First-principles data

Compound & Symmetry & Case & Functional & Remark & Result \\
\hline
Sc11Nb3O24 & P1 & Mg on Sc's site, site 1a at 0.02 0.8 0.68 & r2SCAN with HSE06 band edges & - & FWHM at 300 K of the luminescence from electron capture by a centre of charge 0 0.69 eV \\
HoAsO4 & I41/amd & interstitial O & r2SCAN with HSE06 band edges & - & photoluminescence linewidth at 300 K for recombination of a valence-band hole with the defect in charge state -1 0.82 eV \\
α-Zn2V2O7 & C2/c & O vacancy, site 8f at 0.22 0.42 0.11 & r2SCAN with HSE06 band edges & further charges may be stable & photoluminescence linewidth at 300 K for recombination of a valence-band hole with the defect in charge state +1 0.64 eV \\
T-yttrium orthotantalate & #88 & yttrium vacancy defect (Vac_Y) & r2SCAN with HSE06 band edges & further charges may be stable & FWHM at 300 K of the luminescence from electron capture by a centre of charge -2 0.76 eV \\
InAl3P4 & P-43m & P on In's site & HSE06 & - & photoluminescence linewidth at 300 K for recombination of a valence-band hole with the defect in charge state +1 0.32 eV \\
pre-perovskite PbTiO3 & I4/m & Bi on Pb's site & r2SCAN with HSE06 band edges & further charges may be stable & photoluminescence linewidth at 300 K for recombination of a valence-band hole with the defect in charge state 0 0.57 eV \\
B-type yttrium(III) oxide & - & magnesium substituting for yttrium (Mg_Y), crystallographic site 4i, (x, y, z) = (0.47, 0, 0.19) & r2SCAN with HSE06 band edges & - & FWHM at 300 K of the luminescence from electron capture by a centre of charge 0 0.72 eV \\
high-temperature germanium(IV) sulfide & - & native sulfur interstitial (S_i) & r2SCAN+rVV10 with HSE06 band edges & - & FWHM at 300 K of the luminescence from electron capture by a centre of charge +1 0.39 eV \\
Cu2CdGeTe2S2 & #5 & erbium substituting for cadmium (Er_Cd) & r2SCAN with HSE06 band edges & further charges may be stable & photoluminescence linewidth at 300 K for recombination of a valence-band hole with the defect in charge state -1 0.25 eV \\
Ca3HfZr2N6 & #12 & zirconium vacancy defect (Vac_Zr) & r2SCAN with HSE06 band edges & further charges may be stable & photoluminescence linewidth at 300 K for recombination of a valence-band hole with the defect in charge state -4 0.37 eV \\
arsenic(III) selenide & #2 & native arsenic interstitial (As_i) & r2SCAN+rVV10 with HSE06 band edges & - & photoluminescence linewidth at 300 K for recombination of a valence-band hole with the defect in charge state -1 0.23 eV \\
Sr4Cu2O7 & P21/c & interstitial H & r2SCAN with HSE06 band edges & - & photoluminescence linewidth at 300 K for recombination of a valence-band hole with the defect in charge state 0 0.36 eV \\
Lu5GaS9 & #2 & magnesium substituting for gallium (Mg_Ga) & r2SCAN with HSE06 band edges & - & FWHM at 300 K of the luminescence from electron capture by a centre of charge 0 0.44 eV \\
GaAl2As3 & #9 & chromium substituting for gallium (Cr_Ga) & r2SCAN with HSE06 band edges & - & photoluminescence linewidth at 300 K for recombination of a valence-band hole with the defect in charge state -1 0.21 eV \\
O1-NiO2 & P-3m1 & Ni vacancy & r2SCAN+rVV10 with HSE06 band edges & further charges may be stable & photoluminescence linewidth at 300 K for recombination of a valence-band hole with the defect in charge state -1 0.23 eV \\
silver sulphite & #14 & cadmium substituting for silver (Cd_Ag), Wyck. 4e, frac. coords [0.37, 0.11, 0.56] & r2SCAN with HSE06 band edges & - & photoluminescence linewidth at 300 K for recombination of a valence-band hole with the defect in charge state 0 0.49 eV \\